Computed values

[r2SCAN+D3(BJ)] NbS2 in P-6m2, P substituting for S (site 3 of 4), 1 in 24: substitution energy = 1.99 eV
[r2SCAN+rVV10] Ga7AlSe5S3 in P3m1, Ge substituting for Ga (site 4 of 7), 1 in 21: substitution energy = 2.06 eV
[SevenNet-0 (machine-learned potential)] VPt3Se5Te3 in P3m1, S substituting for Te (site 2 of 3), 1 in 9 (remark: doubtful: it includes the strain energy of another functional's geometry): substitution energy = -0.01 eV
[HSE06] Ga₆N₃As₂Sb in Cm, No. 8, iron incorporated on the gallium sublattice (site 4 of 6), sublattice concentration 1/18 (remark: doubtful: it includes the strain energy of another functional's geometry): substitution energy = -0.44 eV
[HSE06] vysotskite (palladium sulfide) in P4₂/m, No. 84, zirconium incorporated on the palladium sublattice (site 3 of 3), sublattice concentration 1/16 (remark: doubtful: it includes the strain energy of another functional's geometry): substitution energy = -1.55 eV
[PBEsol] GeSi₃ in P3m1, No. 156, tin incorporated on the silicon sublattice (site 3 of 6), sublattice concentration 1/24: substitution energy = 0.51 eV
[PET-OMat-S (machine-learned potential)] Cd2HgSeTe2 in Cmc21, P substituting for Se, 1 in 6: substitution energy = 1.17 eV
[HSE06] TaNb₂WS₈ in Pmm2, No. 25, arsenic incorporated on the sulfur sublattice (next to 1 Nb and 2 Ta), sublattice concentration 1/16 (remark: doubtful: it includes the strain energy of another functional's geometry): substitution energy = 2.30 eV